Q: What does ωB97M-V/SMD//B3LYP-D4 give for the third transition state in the aqueous cleavage of the Si-O bond of SiF3-OAl(OH)3⁻ (a cluster model of a silicate of Al) by water (helped by H3PO4) (3 further explicit waters, etchant at 1 mol/L, associative path; at this point: Si-O forms)?
A: The Wiberg bond order between the central Si and the leaving O is 0.50, the net atomic charge of the silicon centre from intrinsic atomic orbitals is 2.01 e, the leaving O atom charge (IAO) is -0.87 e and the Wiberg bond index of the forming Si–O bond is 0.06.

Q: What does ωB97M-V/SMD//B3LYP-D4 give for the first intermediate in the aqueous cleavage of the Si-O bond of Si(OH)3-OB(OH)3⁻ (a cluster model of borosilicate glass) by HF with H3PO4 (3 further explicit waters, etchant at 1 mol/L, its parts already together, associative path; at this point: adduct)?
A: The Wiberg bond order between the central Si and the leaving O is 0.55, the net atomic charge of the silicon centre from intrinsic atomic orbitals is 1.91 e, the leaving O atom charge (IAO) is -0.87 e and the Si-F Wiberg bond order (new bond) is 0.48.

Q: What does ωB97M-V/SMD//B3LYP-D4 give for TS3, Si-O scission of Si(OSiH3)(OH)2-OH (SiO2 cluster) by HF2⁻ + NH4⁺, aqueous (3 further explicit waters, etchant at 1 mol/L, its parts already together, associative path; at this point: Si-O breaks)?
A: The Wiberg bond order between the central Si and the leaving O is 0.23, the net atomic charge of the silicon centre from intrinsic atomic orbitals is 1.93 e and the leaving O atom charge (IAO) is -0.74 e.

Task: estimate the ωB97M-V/SMD//B3LYP-D4 result for the second transition state in the aqueous cleavage of the Si-O bond of Si(OH)3-OH by water (helped by HF) (3 further explicit waters, etchant at 1 mol/L, associative path; at this point: H transfer).
Answer: Wiberg bond order between the central Si and the leaving O 0.67, net atomic charge of the silicon centre from intrinsic atomic orbitals 1.88 e and leaving O atom charge (IAO) -0.88 e

Q: What does ωB97M-V/SMD//B3LYP-D4 give for the second intermediate in the aqueous cleavage of the Si-O bond of Si(OH)3-OB(OH)3⁻ (a cluster model of borosilicate glass) by F⁻ with NH4⁺ (3 further explicit waters, etchant at 1 mol/L, its parts already together, associative path; at this point: adduct)?
A: The Wiberg bond order between the central Si and the leaving O is 0.42, the net atomic charge of the silicon centre from intrinsic atomic orbitals is 1.90 e, the leaving O atom charge (IAO) is -0.74 e and the Si-F Wiberg bond order (new bond) is 0.50.

Q: What does ωB97M-V/SMD//B3LYP-D4 give for the second intermediate in the aqueous cleavage of the Si-O bond of Si(OH)F2-OSi(OH)3 (a cluster model of SiO2) by HO2⁻ (keeping its O-O bond) (3 further explicit waters, etchant at 1 mol/L, associative path; at this point: adduct)?
A: The Wiberg bond order between the central Si and the leaving O is 0.55, the net atomic charge of the silicon centre from intrinsic atomic orbitals is 1.89 e and the leaving O atom charge (IAO) is -1.03 e.

Q: What does ωB97M-V/SMD//B3LYP-D4 give for the second transition state in the aqueous cleavage of the Si-O bond of Si(OH)2F-OSiH3 (a cluster model of SiO2) by HF2⁻ (1 further explicit water, etchant at 1 mol/L, associative path; at this point: Si-O breaks and H transfer)?
A: The Wiberg bond order between the central Si and the leaving O is 0.28, the net atomic charge of the silicon centre from intrinsic atomic orbitals is 1.99 e and the leaving O atom charge (IAO) is -0.89 e.

Q: What does ωB97M-V/SMD//B3LYP-D4 give for the fourth transition state in the aqueous cleavage of the Si-O bond of Si(OH)F2-OSiH3 (a cluster model of SiO2) by water (1 further explicit water, in pure water, associative path; at this point: Si-O breaks)?
A: The Wiberg bond order between the central Si and the leaving O is 0.20, the net atomic charge of the silicon centre from intrinsic atomic orbitals is 2.02 e and the leaving O atom charge (IAO) is -0.88 e.

Task: estimate the ωB97M-V/SMD//B3LYP-D4 result for the first transition state in the aqueous cleavage of the Si-O bond of Si(OH)3-OAs(OH)2 (a cluster model of arsenic-doped oxide) by F⁻ with NH4⁺ (3 further explicit waters, etchant at 1 mol/L, its parts already together, associative path; at this point: Si-F forms).
Answer: Wiberg bond order between the central Si and the leaving O 0.73, net atomic charge of the silicon centre from intrinsic atomic orbitals 1.88 e, leaving O atom charge (IAO) -0.96 e and Wiberg bond index of the forming Si–F bond 0.25

Q: What does ωB97M-V/SMD//B3LYP-D4 give for TS2 (aqueous Si–O cleavage by HF2⁻, Si(OSiH3)F2-OSiH3 cluster model of SiO2) (no further explicit waters, etchant at 1 mol/L, associative path; at this point: Si-F forms and H transfer)?
A: The Wiberg bond order between the central Si and the leaving O is 0.65, the net atomic charge of the silicon centre from intrinsic atomic orbitals is 1.98 e, the leaving O atom charge (IAO) is -1.03 e and the Wiberg bond index of the forming Si–F bond is 0.21.

Q: What does ωB97M-V/SMD//B3LYP-D4 give for the second transition state in the aqueous cleavage of the Si-O bond of SiH(CH3)2-OSiH3 (a cluster model of a silylated oxide or low-k film) by HF (3 further explicit waters, etchant at 1 mol/L, associative path; at this point: Si-O breaks and 2 H transfers)?
A: The Wiberg bond order between the central Si and the leaving O is 0.31, the net atomic charge of the silicon centre from intrinsic atomic orbitals is 1.41 e and the leaving O atom charge (IAO) is -0.99 e.

Task: estimate the ωB97M-V/SMD//B3LYP-D4 result for the first transition state in the aqueous cleavage of the Si-O bond of SiF3-OAl(OH)3⁻ (a cluster model of a silicate of Al) by acid hydrolysis with H3O⁺ (3 further explicit waters, etchant at 1 mol/L, associative path; at this point: Si-O forms and H transfer).
Answer: Wiberg bond order between the central Si and the leaving O 0.79, net atomic charge of the silicon centre from intrinsic atomic orbitals 2.02 e, leaving O atom charge (IAO) -1.08 e and Wiberg bond index of the forming Si–O bond 0.41